Computed values

r²SCAN predicts that a substitutional Be impurity at the Ga site next to a substitutional Se impurity at the As site in As1 Ga1 (charge-state-specific ground-state geometry) has a relaxation volume (charge 0) of -10.0 Å³, a slope of the formation energy with tensile biaxial strain in the (001) plane (charge 0) of 52 meV/%, a slope of the formation energy with tensile strain under uniaxial stress along [110] (charge 0, minimum over orientations) of 25 meV/% and a slope of the formation energy with tensile strain under uniaxial stress along [110] (charge 0, maximum over orientations) of 26 meV/%. HSE06-D3//r2SCAN+rVV10 gives hexafluoroacetylacetone (enol) adsorbed on hydroxylated monoclinic HfO2(-111), with 2.3 terminal OH, 2.3 bridging OH and 2.3 H2O per nm² (coverage 0.76 per nm², reacted: split into C5HO2F6 (on Hf) and H (on O), 1 O-H bond opened) (remark: not checked against measurements; other products may be lower) a reactive adsorption energy from the gas (negative if exothermic) of -1.57 eV. r²SCAN gives an O atom (bonded to 3 In and 1 Ga; 3.77 Å from the defect) at an O vacancy holding one H (charge -1; as H on metal; the missing O was bonded to 1 In and 2 Ga; nearest metals Ga at 1.6 Å, Ga at 1.6 Å, In at 2.3 Å, In at 3.4 Å and Ga at 3.6 Å) in amorphous In-Ga oxide (In:Ga = 1:1) (remark: such values missed their lab check; a learned potential made the glass; metals trap two of the electrons, and in HSE06 such forms are almost never as stable as charge +1) a quadrupole coupling C_Q of ¹⁷O of -2.18 MHz and a field-gradient asymmetry η of 0.21. r2SCAN on HSE06 geometries gives a substitutional Ru impurity at the Ga site in Ga1 P1 (q = -1, S = 1, approx. C3v) (remark: the ground state is unsure) a net spin on all the Ga atoms of 0.31 electrons, a net spin on all the P atoms of 0.65 electrons and a net spin on all the Ru atoms of 1.04 electrons. r²SCAN predicts that a substitutional C impurity at the O site next to a substitutional Sc impurity at the Hf site in ordered Hf0.5Zr0.5O2 (Pc, monoclinic) (polar orthorhombic phase, Hf and Zr in alternate (001) planes, charge +1, at a 3-fold site of O, C1 symmetry, atom: the defect's C, with 2 O, 1 Zr, 1 Sc and 1 Hf as neighbours) (remark: the structure may be metastable in r2SCAN; the ground state's spin is unsure) has a single-atom (Einstein) wavenumber (stiffest axis, with all other atoms held) of 800 cm-1, a single-atom (Einstein) wavenumber (middle axis, with all other atoms held) of 666 cm-1 and a single-atom (Einstein) wavenumber (softest axis, with all other atoms held) of 428 cm-1. rev-vdW-DF2//r2SCAN+rVV10 predicts that XeF2/wz-ZnO(10-10) (clean) (coverage 0.75 per nm², reacted: split into Xe (on Zn) and 2 × F (on Zn), 2 Xe-F bonds opened) (remark: not checked against measurements; other products may be lower) has a reactive adsorption energy from the gas (negative if exothermic) of -2.35 eV. BEEF-vdW on rev-vdW-DF2 geometries predicts that an ordered monolayer of the alkyne C12H5F17 (R-C≡CH → RCC* + ½ H2, R = 1H,1H,2H,2H-perfluorodecyl) on bare Al(111) (remark: not checked against measurements; a thicker slab binds a little more weakly; a small difference, which magnifies errors) has a reaction energy per added molecule (on going from 2.42 to 2.90 per nm², negative if favourable) of -0.8 eV and a reaction energy per added molecule (on going from 2.90 to 3.63 per nm², negative if favourable) of -1.5 eV. harmonic transition-state theory on optB88-vdW//rev-vdW-DF2 predicts that CH2NC(ads) → CH2(ads) + CN(ads) on mixed-terminated (Ni/Si) NiSi(111) (remark: the same calculation in rev-vdW-DF2 missed its lab check on barriers; the surface itself rearranges) has a log10 of the backward rate constant in s⁻¹ (300 °C, per site at unit coverages) of -1.5. optB88-vdW//rev-vdW-DF2 predicts that Al(EtCp)(CH3) adsorbed on Al/Ru-terminated RuAl(110) (remark: the same calculation in rev-vdW-DF2 missed its lab check; an adsorbate's ring lies on the surface, and has nearly left its metal; some starts fell apart, so it may be short-lived) has a formation energy (against Al(s), CH4(g) and H2(g)) of 4.65 eV. RPBE//r2SCAN+rVV10 gives the reaction Ga-O-H* + ZrCl4 → Ga-O-ZrCl3* + HCl (next cycle's ligand exchange; following O-H* + GaMe3 → O-GaMe2* + CH4 and then O-GaMe2* + H2O → O-GaMe(OH)* + CH4 and then O-GaMe(OH)* + H2O → O-Ga(OH)2* + CH4; the grafted Ga is bonded to one O and one OH of the surface) on α-cristobalite SiO2(101) at a hydroxyl coverage of 4.9 nm⁻² (one OH per silanol Si) (1.63 nm² supercell) (remark: not checked against measurements; the starting surface has a lower form) an adsorption energy before reaction (negative if bound) of -0.36 eV, a reaction energy (from the separated reactants to the separated products) of 0.20 eV, a reaction energy (from the separated reactants to the separated products, at the best site found) of 0.18 eV, a reaction energy (from the separated reactants to the adsorbed products, before desorption) of 0.47 eV and a desorption energy of the gaseous product of -0.27 eV. r²SCAN gives a Zn atom (neighbours O at 1.95, 1.97, 1.99 and 2.02 Å; nearest metal Zn at 2.90 Å; 2.44 Å from the defect) at interstitial H (charge +1; as a hydroxyl; nearest metals Zn at 2.4 Å, Zn at 2.6 Å, Zn at 3.1 Å, Ga at 3.1 Å and Zn at 3.1 Å) in amorphous Ga-Zn-O with Ga:Zn = 1:5 (remark: such values missed their lab check; a learned potential made the glass) a quadrupole coupling C_Q of ⁶⁷Zn of 17.8 MHz and a field-gradient asymmetry η of 0.67. a mean-field microkinetic model on RPBE//rev-vdW-DF2 (worse than guessing on published processes) gives thermal ALD of Ir on Ir(100) from Ir(CH2CHCHCH2)Cp, then O3 (doses: 10 Pa for 2 s then 100 Pa for 10 s, with 5 s purges) (remark: this model missed its lab check; depends on steps whose barriers are unknown; the model has no sink for the precursor's carbon, so any that stays limits growth; etching; that may be false, as this functional puts deposition too far uphill; etching may be this functional's error) a net Ir growth per cycle (100 °C) of -1500 atoms/nm², a net Ir growth per cycle (200 °C) of -1.5e+07 atoms/nm², a net Ir growth per cycle (300 °C) of -1.2e+07 atoms/nm² and a net Ir growth per cycle (400 °C) of -1e+07 atoms/nm².